DFT results

Ge3Te2Se (#164), p-type transport
functional: HSE06+SOC
Seebeck coefficient at 600 K (doping 1e+18 per cm³): 284 μV/K
Seebeck coefficient at 600 K (doping 1e+19 per cm³): 196 μV/K
Seebeck coefficient at 600 K (doping 1e+20 per cm³): 146 μV/K

TeSO4 (#46), p-type transport
functional: r2SCAN+SOC
Seebeck coefficient at 600 K (doping 1e+18 per cm³): 779 μV/K
Seebeck coefficient at 600 K (doping 1e+19 per cm³): 581 μV/K
Seebeck coefficient at 600 K (doping 1e+20 per cm³): 382 μV/K
Seebeck coefficient at 600 K (doping 1e+21 per cm³): 183 μV/K

SrAu2GeSe4 (#23), n-type carriers
functional: r2SCAN+SOC
remark: The undoped crystal's own electrons and holes change the coefficient by 10 μV/K or more up to 10¹⁸ per cm³ at 900 K, and the second set's often at heavier doping and lower temperature too. Those values hang on the gap, and on giving electrons and holes the same relaxation time. r2SCAN usually makes a gap too narrow. HSE06 gives these bands a gap of 1.11 eV
Seebeck coefficient at 600 K (doping 1e+18 per cm³): -520 μV/K
Seebeck coefficient at 600 K (doping 1e+19 per cm³): -328 μV/K
Seebeck coefficient at 600 K (doping 1e+20 per cm³): -156 μV/K
Seebeck coefficient at 600 K (doping 1e+21 per cm³): -73 μV/K

La2SnS5 (#55), p-type transport
functional: HSE06+SOC
Seebeck coefficient at 600 K (doping 1e+18 per cm³): 574 μV/K
Seebeck coefficient at 600 K (doping 1e+19 per cm³): 412 μV/K
Seebeck coefficient at 600 K (doping 1e+20 per cm³): 223 μV/K
Seebeck coefficient at 600 K (doping 1e+21 per cm³): 83 μV/K

Ag2GeSe2S (#36), n-type carriers
functional: r2SCAN+SOC
remark: The undoped crystal's own electrons and holes change the coefficient by 10 μV/K or more up to 10¹⁸ per cm³ at 900 K, and the second set's often at heavier doping and lower temperature too. Those values hang on the gap, and on giving electrons and holes the same relaxation time. r2SCAN usually makes a gap too narrow. HSE06 gives these bands a gap of 1.05 eV
Seebeck coefficient at 600 K (doping 1e+18 per cm³): -322 μV/K
Seebeck coefficient at 600 K (doping 1e+19 per cm³): -154 μV/K
Seebeck coefficient at 600 K (doping 1e+20 per cm³): -52 μV/K

CuAu-ordered CuInSe2, p-type transport
functional: r2SCAN+SOC
remark: The undoped crystal's own electrons and holes change the coefficient by 10 μV/K or more up to 10¹⁹ per cm³ at 300 K, up to 10²⁰ at 600 K and up to 10²⁰ at 900 K, and the second set's often at heavier doping and lower temperature too. Those values, of which some even have their sign reversed, hang on the gap, and on giving electrons and holes the same relaxation time. r2SCAN usually makes a gap too narrow
Seebeck coefficient at 600 K (doping 1e+18 per cm³): -55 μV/K
Seebeck coefficient at 600 K (doping 1e+19 per cm³): 42 μV/K
Seebeck coefficient at 600 K (doping 1e+20 per cm³): 245 μV/K
Seebeck coefficient at 600 K (doping 1e+21 per cm³): 116 μV/K

AgGa2AsSe2 (#119), n-type carriers
functional: HSE06+SOC
Seebeck coefficient at 600 K (doping 1e+18 per cm³): -297 μV/K
Seebeck coefficient at 600 K (doping 1e+19 per cm³): -128 μV/K

K2H7P3O9 (#2), p-type transport
functional: r2SCAN+SOC
remark: The holes are so heavy that they may hop rather than move in bands, which the calculation assumes
Seebeck coefficient at 600 K (doping 1e+18 per cm³): 815 μV/K
Seebeck coefficient at 600 K (doping 1e+19 per cm³): 617 μV/K
Seebeck coefficient at 600 K (doping 1e+20 per cm³): 418 μV/K
Seebeck coefficient at 600 K (doping 1e+21 per cm³): 218 μV/K

Ca6Si2O (Fm-3m), electrons
functional: HSE06+SOC
Seebeck coefficient at 600 K (doping 1e+18 per cm³): -461 μV/K
Seebeck coefficient at 600 K (doping 1e+19 per cm³): -270 μV/K
Seebeck coefficient at 600 K (doping 1e+20 per cm³): -108 μV/K
Seebeck coefficient at 600 K (doping 1e+21 per cm³): -57 μV/K

rosenhahnite (Ca3Si3O8(OH)2), p-type transport
functional: r2SCAN+SOC
remark: The holes are so heavy that they may hop rather than move in bands, which the calculation assumes
Seebeck coefficient at 600 K (doping 1e+18 per cm³): 730 μV/K
Seebeck coefficient at 600 K (doping 1e+19 per cm³): 532 μV/K
Seebeck coefficient at 600 K (doping 1e+20 per cm³): 333 μV/K
Seebeck coefficient at 600 K (doping 1e+21 per cm³): 133 μV/K

CaMg3O4 (Cmmm), electrons
functional: HSE06+SOC
Seebeck coefficient at 600 K (doping 1e+18 per cm³): -450 μV/K
Seebeck coefficient at 600 K (doping 1e+19 per cm³): -257 μV/K
Seebeck coefficient at 600 K (doping 1e+20 per cm³): -95 μV/K

AgZnVO4 (I-4), holes
functional: r2SCAN+SOC
remark: The holes are so heavy that they may hop rather than move in bands, which the calculation assumes
Seebeck coefficient at 600 K (doping 1e+18 per cm³): 870 μV/K
Seebeck coefficient at 600 K (doping 1e+19 per cm³): 672 μV/K
Seebeck coefficient at 600 K (doping 1e+20 per cm³): 473 μV/K
Seebeck coefficient at 600 K (doping 1e+21 per cm³): 273 μV/K

SrAuScTe3 (#11), n-type carriers
functional: HSE06+SOC
Seebeck coefficient at 600 K (doping 1e+18 per cm³): -485 μV/K
Seebeck coefficient at 600 K (doping 1e+19 per cm³): -303 μV/K
Seebeck coefficient at 600 K (doping 1e+20 per cm³): -130 μV/K

AlSiS (#166), p-type transport
functional: r2SCAN+SOC
remark: The undoped crystal's own electrons and holes change the coefficient by 10 μV/K or more up to 10¹⁸ per cm³ at 900 K, and the second set's often at heavier doping and lower temperature too. Those values hang on the gap, and on giving electrons and holes the same relaxation time. r2SCAN usually makes a gap too narrow. HSE06 gives these bands a gap of 1.47 eV
Seebeck coefficient at 600 K (doping 1e+18 per cm³): 585 μV/K
Seebeck coefficient at 600 K (doping 1e+19 per cm³): 387 μV/K
Seebeck coefficient at 600 K (doping 1e+20 per cm³): 190 μV/K
Seebeck coefficient at 600 K (doping 1e+21 per cm³): 32 μV/K

ZnBe3Se4 (P-43m), electrons
functional: r2SCAN+SOC
Seebeck coefficient at 600 K (doping 1e+18 per cm³): -582 μV/K
Seebeck coefficient at 600 K (doping 1e+19 per cm³): -384 μV/K
Seebeck coefficient at 600 K (doping 1e+20 per cm³): -195 μV/K
Seebeck coefficient at 600 K (doping 1e+21 per cm³): -62 μV/K

Ag2BiScSe4 (#10), p-type transport
functional: r2SCAN+SOC
remark: The undoped crystal's own electrons and holes change the coefficient by 10 μV/K or more up to 10¹⁸ per cm³ at 600 K and up to 10¹⁹ at 900 K, and the second set's often at heavier doping and lower temperature too. Those values hang on the gap, and on giving electrons and holes the same relaxation time. r2SCAN usually makes a gap too narrow. HSE06 gives these bands a gap of 0.70 eV
Seebeck coefficient at 600 K (doping 1e+18 per cm³): 420 μV/K
Seebeck coefficient at 600 K (doping 1e+19 per cm³): 275 μV/K
Seebeck coefficient at 600 K (doping 1e+20 per cm³): 157 μV/K
Seebeck coefficient at 600 K (doping 1e+21 per cm³): 75 μV/K